{"formula": "PbBPO5", "sg": "P3121", "case": "neutral O vacancy (next to 1 P), 24-atom cell, from the pure elements", "xc": "GGA-PBEsol", "formation enthalpy [eV]": 4.03}
{"formula": "Zn4SeTe3", "sg": "Pmm2", "case": "neutral Te vacancy (site 1 of 2), 32-atom cell, from the pure elements", "xc": "GGA-PBEsol", "formation enthalpy [eV]": 3.04}
{"formula": "Ga2AlAs3", "sg": "R3", "case": "neutral As vacancy (site 2 of 4), 48-atom cell, from the pure elements", "xc": "r2SCAN+rVV10", "remark": "doubtful: it includes the strain energy of another functional's geometry", "formation enthalpy [eV]": 4.15}
{"formula": "MnPt3Sb8", "sg": "R-3", "case": "point defect H_i⁰, 24-atom cell, μi = μi(pure element)", "xc": "GGA-PBEsol", "remark": "not the ground state", "formation enthalpy [eV]": -0.10}
{"formula": "GaAl5P2As4", "sg": "P3m1", "case": "point defect V_Al⁰ (site 2 of 5), 48-atom cell, μi = μi(pure element)", "xc": "GGA-PBEsol", "remark": "doubtful", "formation enthalpy [eV]": 3.78}
{"formula": "InGaAsSb", "sg": "Pmm2", "case": "point defect V_As⁰ (site 1 of 3), 24-atom cell, μi = μi(pure element)", "xc": "PET-OMAD-S (machine-learned potential)", "formation enthalpy [eV]": 1.98}
{"formula": "InGa3Al3N7", "sg": "R3m", "case": "point defect V_Al⁰ (site 1 of 3), 42-atom cell, μi = μi(pure element)", "xc": "SOGGA", "remark": "doubtful: it includes the strain energy of another functional's geometry", "formation enthalpy [eV]": 8.93}
{"formula": "LaPdNiSb2", "sg": "P4/nmm", "case": "point defect Sb_Pd⁰, 30-atom cell, μi = μi(pure element)", "xc": "MACE-MPA-0 (machine-learned potential)", "formation enthalpy [eV]": 2.25}
{"formula": "Sr2Pd4Zn3Al", "sg": "P-4m2", "case": "point defect V_Pd⁰ (site 1 of 3), 30-atom cell, μi = μi(pure element)", "xc": "GGA-PBEsol", "formation enthalpy [eV]": 1.52}
{"formula": "BaAlBO3F2", "sg": "P63/m", "case": "point defect V_B⁰, 48-atom cell, μi = μi(pure element)", "xc": "r2SCAN meta-GGA", "formation enthalpy [eV]": 12.04}
{"formula": "HfTi5Ga6", "sg": "Immm", "case": "point defect V_Ga⁰ (next to 4 Ga, 2 Hf and 6 Ti), 36-atom cell, μi = μi(pure element)", "xc": "r2SCAN+SOC", "remark": "doubtful: it includes the strain energy of another functional's geometry", "formation enthalpy [eV]": 2.40}
{"formula": "Zr3TaSi2", "sg": "Fmm2", "case": "point defect V_Ta⁰, 36-atom cell, μi = μi(pure element)", "xc": "r2SCAN meta-GGA", "formation enthalpy [eV]": 3.93}
{"formula": "Ge3Si2", "sg": "I-4m2", "case": "point defect V_Ge⁰ (site 3 of 4), Ge-rich environment, 30 atoms per supercell", "xc": "DFT-LDA", "remark": "doubtful: it includes the strain energy of another functional's geometry", "formation enthalpy [eV]": 2.92}
{"formula": "LaCu4AsP2", "sg": "P4/nmm", "case": "point defect P_Cu⁰, 32-atom cell, μi = μi(pure element)", "xc": "vdW-DF-C09", "remark": "doubtful: it includes the strain energy of another functional's geometry", "formation enthalpy [eV]": 1.88}
{"formula": "Sc3RhZn8", "sg": "Cm", "case": "point defect V_Sc⁰ (next to 3 Rh, 1 Sc and 12 Zn), 36-atom cell, μi = μi(pure element)", "xc": "SevenNet-0 (machine-learned potential)", "formation enthalpy [eV]": 2.45}
{"formula": "Zr8Ga4CN3", "sg": "P-3m1", "case": "point defect V_Zr⁰ (site 1 of 4), 48-atom cell, μi = μi(pure element)", "xc": "r2SCAN meta-GGA", "formation enthalpy [eV]": 5.20}
{"formula": "Ag3InTiSe4", "sg": "P-43m", "case": "point defect V_Ag⁰, 36-atom cell, μi = μi(pure element)", "xc": "r2SCAN meta-GGA", "formation enthalpy [eV]": 1.00}
{"formula": "CuZnBi", "sg": "F-43m", "case": "point defect V_Cu⁰, 24-atom cell, μi = μi(pure element)", "xc": "r2SCAN+SOC", "remark": "doubtful", "formation enthalpy [eV]": -0.24}
{"formula": "HgZn5Se3Te3", "sg": "Cm", "case": "point defect V_Se⁰ (next to 2 Hg and 2 Zn), 36-atom cell, μi = μi(pure element)", "xc": "vdW-DF-cx", "remark": "doubtful: it includes the strain energy of another functional's geometry", "formation enthalpy [eV]": 2.65}
{"formula": "Ta2NbMoB4", "sg": "Amm2", "case": "point defect V_B⁰ (site 1 of 3), 24-atom cell, μi = μi(pure element)", "xc": "GGA-PBEsol", "formation enthalpy [eV]": 2.46}
{"formula": "MnPd5", "sg": "Amm2", "case": "point defect Mn_Pd⁰ (site 3 of 3), Pd-rich environment, 36 atoms per supercell", "xc": "SCAN+rVV10", "remark": "doubtful: it includes the strain energy of another functional's geometry", "formation enthalpy [eV]": 0.17}
{"formula": "Pb4Cd3SnSe8", "sg": "Pm", "case": "point defect Sn_i⁰, 32-atom cell, μi = μi(pure element)", "xc": "BLYP", "remark": "doubtful: it includes the strain energy of another functional's geometry", "formation enthalpy [eV]": 3.17}
{"formula": "TiNbGe", "sg": "P-62m", "case": "point defect V_Ge⁰ (6-fold site), 27-atom cell, μi = μi(pure element)", "xc": "GGA-PBEsol", "formation enthalpy [eV]": 2.41}
{"formula": "YCu3Al2", "sg": "P6/mmm", "case": "point defect Al_Cu⁰, 54-atom cell, μi = μi(pure element)", "xc": "rMS-RPBEl", "remark": "doubtful: it includes the strain energy of another functional's geometry", "formation enthalpy [eV]": -0.04}